| Crystal | System | Functional | Remark | Result |
|---|---|---|---|---|
| pre-reactive complex in the gas-phase reaction of WCl₅ with Si(OCH₃)(OSiH₃)₃ to give W(CH₃O)Cl₄ and SiCl(OSiH₃)₃ | doublet; second reactant: a molecular model of a methoxy group; surface modeled: silica | ωB97X-D3(BJ) | - | entropy at 298 K and 1 bar relative to the separated reactants -220.3 J/(mol K); total Hirshfeld charge on the first reactant's atoms -0.07 e; net spin population on the first reactant's atoms 0.98 |
| reactant complex of the gas-phase reaction Ru(cyclo[CHCHCHCHN])(EtCp) + Si(NH2)4 → Ru(EtCp)(NH2) + Si(NH2)3(cyclo[NCHCHCHCH]) | singlet; second reactant: a molecular model of an amino group; surface modeled: silicon nitride | ωB97X-D3(BJ) | - | entropy at 298 K and 1 bar relative to the separated reactants -160.7 J/(mol K); total Hirshfeld charge on the first reactant's atoms 0.04 e |
| initial complex formed between Co(CO)₂(NO) and NH₃ in the gas phase before the oxidative-addition step that yields CoH(NH₂)(CO)₂(NO) | spin singlet | ωB97X-D3(BJ) | spin-contaminated | entropy at 298 K and 1 bar relative to the separated reactants -141.1 J/(mol K); total Hirshfeld charge on the first reactant's atoms -0.25 e; magnitude of the net spin population on the first reactant's atoms 0.02 |
| reactant complex of the gas-phase ligand exchange Rh(C2H4)2Cp + Al(CH3)3 → Rh(C2H4)2(CH3) + Al(CH3)2Cp | spin singlet | ωB97X-D3(BJ) | - | entropy at 298 K and 1 bar relative to the separated reactants -206.9 J/(mol K); Rh-Al distance (additional bond between the two reactants) 2.88 Å; Rh-Al Mayer bond order (additional bond between the two reactants) 0.14; total Hirshfeld charge on the first reactant's atoms 0.33 e |
| product complex of the vapor-phase ligand redistribution InCl₃ + BH₃ → InHCl₂ + BH₂Cl | spin singlet | ωB97X-D3(BJ) | - | entropy at 298 K and 1 bar relative to the separated reactants -138.9 J/(mol K); Cl-B distance (additional bond between the two reactants) 1.96 Å; Cl-B Mayer bond order (additional bond between the two reactants) 0.79; total Hirshfeld charge on the first reactant's atoms 0.20 e |
| initial complex formed between W(CO)₅ and HCl in the gas phase before the oxidative-addition step that yields WHCl(CO)₅ | spin singlet | ωB97X-D3(BJ) | - | entropy at 298 K and 1 bar relative to the separated reactants -112.5 J/(mol K); total Hirshfeld charge on the first reactant's atoms -0.23 e |
| pre-reaction complex of the gas-phase silylation Al(CH₃)₂Cl + SiH₂Cl₂ → Al(SiHCl₂)(CH₃)₂ + HCl | spin singlet | ωB97X-D3(BJ) | - | entropy at 298 K and 1 bar relative to the separated reactants -157.7 J/(mol K); Al-Cl distance (additional bond between the two reactants) 2.55 Å; Al-Cl Mayer bond order (additional bond between the two reactants) 0.32; total Hirshfeld charge on the first reactant's atoms -0.17 e |
| the product complex of the gas-phase ligand exchange NbI5 + AlH3 → NbHI4 + AlH2I | singlet | ωB97X-D3(BJ) | - | entropy at 298 K and 1 bar relative to the separated reactants -141.3 J/(mol K); Nb-Al distance (additional bond between the two reactants) 3.04 Å; Nb-Al Mayer bond order (additional bond between the two reactants) 0.29; Nb-H distance (additional bond between the two reactants) 1.84 Å; Nb-H Mayer bond order (additional bond between the two reactants) 0.49; I-Al distance (additional bond between the two reactants) 2.57 Å |
| product complex of the vapor-phase ligand redistribution RuF₅ + AlCl₃ → RuClF₄ + AlCl₂F | quartet electronic state | ωB97X-D3(BJ) | spin-contaminated | entropy at 298 K and 1 bar relative to the separated reactants -166.9 J/(mol K); Ru-Cl distance (additional bond between the two reactants) 2.42 Å; Ru-Cl Mayer bond order (additional bond between the two reactants) 0.65; F-Al distance (additional bond between the two reactants) 1.78 Å; F-Al Mayer bond order (additional bond between the two reactants) 0.64; total Hirshfeld charge on the first reactant's atoms -0.24 e |
| product complex of the gas-phase protolysis Rh(acac)(cod) + N2H4 → Rh(NH2NH)(cod) + Hacac | singlet; Hacac: acetylacetone (enol), acac: acetylacetonate, cod: 1,5-cyclooctadiene | ωB97X-D3(BJ) | - | entropy at 298 K and 1 bar relative to the separated reactants -162.1 J/(mol K); total Hirshfeld charge on the first reactant's atoms -0.11 e |
| the reactant complex of the gas-phase reaction MoO2Br2 + HOSiH2OSiH2OH → MoO(OSiH2OSiH2OH)(OH)Br2 | singlet; second reactant: a molecular model of a pair of neighbouring silanols; surface modeled: silica | ωB97X-D3(BJ) | - | entropy at 298 K and 1 bar relative to the separated reactants -183.1 J/(mol K); Mo-O distance (additional bond between the two reactants) 2.39 Å; Mo-O Mayer bond order (additional bond between the two reactants) 0.21; total Hirshfeld charge on the first reactant's atoms -0.03 e |
| MoOF₃···HF complex in the exit channel of the gas-phase abstraction reaction between MoOF₄ and atomic hydrogen | doublet spin state | ωB97X-D3(BJ) | - | entropy at 298 K and 1 bar relative to the separated reactants -62.6 J/(mol K); total Hirshfeld charge on the first reactant's atoms -0.25 e; net spin population on the first reactant's atoms 1.00 |
| reactant complex of the gas-phase abstraction Ru(dmbd)(CO)3 + CH3 → Ru(CH3C(CH2)C(CH2)CH2)(CO)3 + CH4 | doublet; dmbd: 2,3-dimethylbutadiene | ωB97X-D3(BJ) | - | entropy at 298 K and 1 bar relative to the separated reactants -103.5 J/(mol K); total Hirshfeld charge on the first reactant's atoms -0.01 e; net spin population on the first reactant's atoms 0.04 |
| product complex of the vapor-phase ligand redistribution MoCl₅ + AlH(CH₃)₂ → MoHCl₄ + Al(CH₃)₂Cl | doublet spin state | ωB97X-D3(BJ) | - | entropy at 298 K and 1 bar relative to the separated reactants -173.4 J/(mol K); Cl-Al distance (additional bond between the two reactants) 2.34 Å; Cl-Al Mayer bond order (additional bond between the two reactants) 0.52; total Hirshfeld charge on the first reactant's atoms -0.01 e; net spin population on the first reactant's atoms 1.01 |
| an intermediate of the gas-phase ligand exchange Ga(CH3)3 + AlH3 → GaH(CH3)2 + AlH2(CH3) | singlet, with both the old and the new bonds | ωB97X-D3(BJ) | - | entropy at 298 K and 1 bar relative to the separated reactants -150.1 J/(mol K); Ga-Al distance (additional bond between the two reactants) 2.57 Å; Ga-Al Mayer bond order (additional bond between the two reactants) 0.28; total Hirshfeld charge on the first reactant's atoms 0.10 e |
| post-reaction complex of the abstraction NiCl₂ + SiH₃ → NiCl + SiH₃Cl in the gas phase | doublet spin state | ωB97X-D3(BJ) | - | entropy at 298 K and 1 bar relative to the separated reactants -142.6 J/(mol K); Ni-Si distance (additional bond between the two reactants) 2.21 Å; Ni-Si Mayer bond order (additional bond between the two reactants) 0.62; Ni-H distance (additional bond between the two reactants) 1.74 Å; Ni-H Mayer bond order (additional bond between the two reactants) 0.28; total Hirshfeld charge on the first reactant's atoms -0.30 e |
| reactant complex of the gas-phase reaction Si(CH3)3(NHSi(CH3)3) + C6H5OH → Si(CH3)3(OC6H5) + Si(CH3)3(NH2) | singlet; second reactant: a molecular model of a phenolic hydroxyl; surface modeled: an oxidised carbon mask, or a resist | ωB97X-D3(BJ) | - | entropy at 298 K and 1 bar relative to the separated reactants -177.6 J/(mol K); total Hirshfeld charge on the first reactant's atoms 0.08 e |
| intermediate in the gas-phase ligand metathesis MoO₂Br₂ + BH₃ → MoH(O)₂Br + BH₂Br | singlet, whose only reacting bonds are the old Mo-Br and the new Mo-H, off the path | ωB97X-D3(BJ) | - | entropy at 298 K and 1 bar relative to the separated reactants -129.2 J/(mol K); O-B distance (additional bond between the two reactants) 1.36 Å; O-B Mayer bond order (additional bond between the two reactants) 1.12; total Hirshfeld charge on the first reactant's atoms -0.08 e |
| gas-phase adduct of SiH₃N(CH₃)₂ with HCl preceding protonolysis to SiH₃Cl and HN(CH₃)₂ | spin singlet | ωB97X-D3(BJ) | - | entropy at 298 K and 1 bar relative to the separated reactants -130.8 J/(mol K); total Hirshfeld charge on the first reactant's atoms 0.16 e |
| gas-phase adduct of CuCl with H₂O₂ preceding protonolysis to Cu(OOH) and HCl | spin singlet | ωB97X-D3(BJ) | - | entropy at 298 K and 1 bar relative to the separated reactants -129.2 J/(mol K); total Hirshfeld charge on the first reactant's atoms -0.19 e |
| reaction intermediate of PtCl₂(CO) + H₂ → PtH₂Cl₂(CO) (oxidative addition, gas phase) | 2S+1 = 1, both reactant-side and product-side bonds present | ωB97X-D3(BJ) | - | entropy at 298 K and 1 bar relative to the separated reactants -120.1 J/(mol K); total Hirshfeld charge on the first reactant's atoms -0.12 e |
| gas-phase adduct of AlF₃ with HI preceding protonolysis to AlF₂I and HF | spin singlet | ωB97X-D3(BJ) | - | entropy at 298 K and 1 bar relative to the separated reactants -108.5 J/(mol K); total Hirshfeld charge on the first reactant's atoms -0.34 e |
| the product complex of the gas-phase ligand exchange SiH2I2 + Al(CH3)3 → SiH2ICH3 + Al(CH3)2I | singlet | ωB97X-D3(BJ) | - | entropy at 298 K and 1 bar relative to the separated reactants -163.8 J/(mol K); I-Al distance (additional bond between the two reactants) 2.82 Å; I-Al Mayer bond order (additional bond between the two reactants) 0.39; total Hirshfeld charge on the first reactant's atoms 0.06 e |
| gas-phase MoO₂Br₂···AlCl₃ adduct formed prior to ligand exchange to MoO₂BrCl and AlBrCl₂ | spin singlet | ωB97X-D3(BJ) | - | entropy at 298 K and 1 bar relative to the separated reactants -172.2 J/(mol K); O-Al distance (additional bond between the two reactants) 1.86 Å; O-Al Mayer bond order (additional bond between the two reactants) 0.63; total Hirshfeld charge on the first reactant's atoms 0.21 e |